r2SCAN+rVV10//rev-vdW-DF2 predicts that the surface reaction RhH(CO)$_2$(ads) + H(ads) → Rh(CO)$_2$(ads) + H$_2$(ads) on Rh(111) (remark: this method puts whole depositions too far uphill; the slab's lower magnetic state isn't used) has a reaction energy relative to isolated adsorbed species, without coadsorbate interactions of 0.47 eV.
RPBE//rev-vdW-DF2 gives the reaction CH3NH* → CH3* + NH* on Hf/N-terminated HfN(100) (remark: not checked against measurements; the program warned about an electronic state) a reaction energy relative to isolated adsorbed species, without coadsorbate interactions of -0.38 eV.